Computed values

Li₇In₂ in P3̄m1, no. 164 by r²SCAN -> In 5s orbital occupancy per atom 1.5, centre of gravity of the occupied In 5s states with respect to the Fermi energy -5.25 eV, In 5p orbital occupancy per atom 3.2, centre of gravity of the occupied In 5p states with respect to the Fermi energy -1.17 eV
FeCo3Ir4 in I4/mmm by r²SCAN -> Fe 3d orbital occupancy per atom 6.5, centre of gravity of the occupied Fe 3d states with respect to the Fermi energy -3.48 eV, Co 3d orbital occupancy per atom 7.6, centre of gravity of the occupied Co 3d states with respect to the Fermi energy -2.79 eV, Ir 5d orbital occupancy per atom 8.0, centre of gravity of the occupied Ir 5d states with respect to the Fermi energy -3.44 eV
Ru3Ga2Ge in Cmmm by r²SCAN -> Ge 4s orbital occupancy per atom 1.2, centre of gravity of the occupied Ge 4s states with respect to the Fermi energy -9.81 eV, Ge 4p orbital occupancy per atom 2.5, centre of gravity of the occupied Ge 4p states with respect to the Fermi energy -4.51 eV
Cs(H₃PO₄)(H₂PO₄) in P2₁/c, no. 14 by r²SCAN -> O 2p orbital occupancy per atom 5.0, DOS-weighted average of E − E_VBM over occupied O 2p states -2.77 eV
La3Rh4Si4 in I-43m by r²SCAN -> Si 3p orbital occupancy per atom 2.7, centre of gravity of the occupied Si 3p states with respect to the Fermi energy -3.50 eV
K₆NbTlAs₄ in Pnma, no. 62 by r2SCAN+rVV10 -> K 3p orbital occupancy per atom 6.0, DOS-weighted average of E − E_VBM over occupied K 3p states -14.48 eV, Nb 4d orbital occupancy per atom 4.1, Tl 6s orbital occupancy per atom 1.7, DOS-weighted average of E − E_VBM over occupied Tl 6s states -5.36 eV, Tl 6p orbital occupancy per atom 1.7
Au2InGaTe4 in I-4 by r2SCAN+rVV10 -> Au 5d orbital occupancy per atom 9.8, centre of gravity of the occupied Au 5d states with respect to the Fermi energy -4.07 eV, In 5s orbital occupancy per atom 1.2, centre of gravity of the occupied In 5s states with respect to the Fermi energy -6.49 eV, In 5p orbital occupancy per atom 1.7, Ga 4s orbital occupancy per atom 1.2
Ag₂Au₅Zn₂In in P4/mbm, no. 127 by r²SCAN -> Ag 4d orbital occupancy per atom 9.9, centre of gravity of the occupied Ag 4d states with respect to the Fermi energy -4.66 eV, Au 5d orbital occupancy per atom 9.7, centre of gravity of the occupied Au 5d states with respect to the Fermi energy -4.82 eV, Zn 3d orbital occupancy per atom 10, centre of gravity of the occupied Zn 3d states with respect to the Fermi energy -7.88 eV